m-ZrO₂ (space group P21/c) with substitutional Nb at 12.5% of cation sites and N at 6.25% of anion sites, zero external stress, random alloy modelled by one Zr₂₈Nb₄O₆₀N₄ SQS by HSE06 on r2SCAN+rVV10 geometries (remark: not checked against measurements) → theoretical E_g (counting any defect levels) 4.06 eV
monoclinic (P21/c) ZrO2 with N on 3.12% of the anion sites and compensating vacancies on 1.56% of the O sites, clamped to the polar phase's (001) plane at -2% biaxial strain, in its own lowest orientation, Zr32O61N2 cell by HSE06 on r2SCAN+rVV10 geometries (remark: not checked against measurements) → theoretical E_g (counting any defect levels) 4.73 eV